Computed values

- clean Ru(0001) surface, reaction MoCp2H2 → MoH(C5H5)2* + H* (MoCp2H2 = bis(cyclopentadienyl)dihydridomolybdenum), cell footprint 1.01 nm², gas pressure set to 10 Pa: transition-state theory on rev-vdW-DF2//r²SCAN+rVV10 (remark: this method missed its lab check on sticking probabilities; a higher saddle may lie on the way; a lower path may exist; a structure isn't fully relaxed; crowded by its periodic images; the adsorbed molecule has a nearly broken bond; with estimated vibrations) log k (base 10, k in s⁻¹) for the surface reaction from the adsorbed state at 250 °C -2.0
- 2H-AlN, boron substituting for aluminum complexed with magnesium substituting for aluminum (B(Al)–Mg(Al)), ground-state configuration in each charge state: r2SCAN (remark: not checked against measurements) lowest of the three principal elastic dipole components, charge -1, Fermi level pinned to the VBM (positive = lattice dilation) -13.6 eV, intermediate principal value of the elastic dipole tensor (positive = expansive) for charge state -1, Fermi level at the VBM -3.8 eV, largest elastic dipole eigenvalue at charge -1, Fermi energy at the valence-band maximum (positive if the lattice expands) -1.6 eV
- gaseous tert-butylhydrazine (tBuNHNH2), C atom (bonded to N and 3 C), isolated molecule: HSE06 ΔSCF on r²SCAN+rVV10 geometries C 1s CEBE (vs. vacuum, calibrated to one measured line) 291.31 eV, C 1s core-level shift with respect to C bound to 4 H atoms in gaseous CH4 0.46 eV
- amorphous indium gallium zinc oxide with an atomic ratio of In:Ga:Zn = 4:1:1, O atom (of a hydroxyl; neighbours Zn at 2.02 Å (which has 4 O), In at 2.25 Å (5 O), In at 2.40 Å (5 O); H at 0.992 Å; 0.99 Å from the defect) at interstitial H (charge +1; as a hydroxyl; nearest metals Zn at 2.5 Å, In at 2.6 Å, Ga at 2.6 Å, In at 2.7 Å and In at 3.0 Å), broadening = 1 eV, energy calibrated to expt. ZnO peak: r²SCAN with a full core hole (remark: such values missed their lab check; a learned potential made the glass) oxygen K-edge XAS onset (0.25 Mb cross-section threshold) 533.38 eV, centroid energy of the O K-edge absorption spectrum between 528 and 548 eV 539.16 eV, O K-edge XAS peak position (1st of 2 peaks) 535.3 eV, O K-edge NEXAFS peak energy (2nd peak out of 2) 537.5 eV